Simulation summary

Compound & Space group & System & Theory & Result \\
\hline
Mg3S2Se & P-3m1 & P substituting for Se, 1 in 4 & DFT (LDA) & cell length a 3.659 Å; cell parameter along the c axis 9.147 Å; average distance from the dopant site to its 6 nearest neighbors 2.624 Å; volume change per atom -0.712 % \\
scandium monoselenide & - & slab model of the (110) surface, thickness ≈ 12 Å, P substituted for the outermost Se & DFT-PBEsol & D(E) averaged from about 0.2 eV below to about 0.2 eV above EF 0.606 states/eV per atom \\
ordered Hg0.5Zn0.5Te & P-4m2 & neutral zinc self-interstitial (Zn_i), 32-atom simulation cell, with respect to the elemental phases & DFT-PBEsol & E_form 1.75 eV \\
ordered SiSe0.5S1.5 & Cm & - & PBE+D3(BJ) & volumetric mass density 2.586 g/cm^3; mean nearest-neighbor separation 2.168 Å; cell length a 11.12 Å; unit-cell parameter b 5.597 Å; cell parameter along the c axis 5.481 Å; angle between the a and c axes of the conventional cell 119.4 ° \\